Formula, Symmetry, System, Functional, Remark, Result
AlGaNP, #156, -, optB86b-vdW, doubtful: it includes the strain energy of another functional's geometry, formation energy -0.52 eV atom⁻¹
CrMoN4W2(010), #8, film thickness 7.1 Å, GGA-PBEsol, -, average nearest-neighbor distance ⟨d_NN⟩ 2.036 Å; film thickness (nucleus to nucleus) 5.546 Å; shortest interatomic distance 1.926 Å
MgZnTe2, P3m1, "As substituting for Te (site 5 of 6), 16.7% As", PBE+D3(BJ), doubtful, cell spin magnetic moment 0.349 μB; maximum spin magnetic moment on a single atom 0.303 μB
SrCaTiRuO6, Pmmm, -, SevenNet-l3i5 (machine-learned potential), -, maximum phonon frequency at Γ (simulation cell) 777.1 cm⁻¹